Calculated properties

* Co4InSe8 [F-43m], neutral Co monovacancy, 26-atom host supercell, chemical potentials taken from the elemental phases: rMS-RPBEl (remark: doubtful: it includes the strain energy of another functional's geometry) formation energy E_f 2.6 eV
* Bi3PS3 [P21/m], neutral Bi-on-P antisite, 28-atom cell, from the pure elements: GGA-PBEsol formation energy E_f 0.8 eV
* Mg2Pt9Ga [P4/mmm], neutral Ga on the Mg site, 24-atom host supercell, chemical potentials taken from the elemental phases: MACE-MPA-0 (machine-learned potential) formation energy E_f 0.6 eV
* ordered In0.5Ga0.125Al0.375N [Pm], neutral In monovacancy (site 3 of 4), 32-atom host supercell, chemical potentials taken from the elemental phases: GGA-PBEsol formation energy E_f 6.2 eV
* In3Ga2Al2As7 [P1], neutral Ga interstitial, 28-atom host supercell, chemical potentials taken from the elemental phases: HSE (remark: doubtful: it includes the strain energy of another functional's geometry) formation energy E_f 3.1 eV
* Zr5S2Se8 [C2/m], neutral S vacancy, 30-atom cell, from the pure elements: HSE06+D3(BJ) (remark: doubtful: it includes the strain energy of another functional's geometry) formation energy E_f 4.4 eV
* ordered GaP0.25As0.25Sb0.5 [Pmm2], neutral As on the Ga site (next to 2 P and 2 Sb), 32-atom host supercell, chemical potentials taken from the elemental phases: vdW-DF2 (remark: doubtful: it includes the strain energy of another functional's geometry) formation energy E_f 1.5 eV
* Ti6TaCo5 [Immm], neutral Ti monovacancy (next to 7 Co, 1 Ta and 6 Ti), 24-atom host supercell, chemical potentials taken from the elemental phases: PET-OMat-S (machine-learned potential) formation energy E_f 2.5 eV